Formula  Space group  System  Functional  Result  experiment
Zn₂CdSTe₂  I4̄m2, No. 119  uniaxial strain ∥ [001]: +1.5%  MACE-MPA-0 (machine-learned potential)  volume 28.6 Å³ per atom  -
Y2TeH4  R-3m  -  LDA  volume 13.0 Å³ per atom  -
Sc2Pd3In2  R-3m  -  PBEsol  bulk modulus 109 GPa  -
SnIn₃  Pm3̄m, No. 221  -  HSE06  calculated band gap 0.00 eV  SnIn3 (I4/mmm): band gap 0 eV (a metal, no gap)
Sn₃Se₂I₂  C2/m, No. 12  -  SCAN+rVV10  hole mass (harmonic mean over directions) 0.245 m_e  -
FePd2Cu  P4/mmm  +0.75% uniaxial strain along [001]  PBEsol  lowest optical phonon at the zone centre (negative if imaginary) 108.7 cm⁻¹  -
Sr₂SiO₄  I4/mmm, No. 139  -  MACE-MPA-0 (machine-learned potential)  shear modulus (Hill average) 82.58 GPa; Young's modulus (Hill average) 204.2 GPa; elastic constant C11 207.6 GPa; elastic constant C12 86.85 GPa; elastic constant C13 88.02 GPa; elastic constant C33 221.5 GPa  -
wurtzite CdS  -  +0.75% shear deformation between [0001] and [11̄00]  r2SCAN  mean distance to the nearest neighbour 2.547 Å; shortest distance from Cd to its first shell of neighbours 2.546 Å; longest distance from Cd to its first shell of neighbours 2.552 Å  -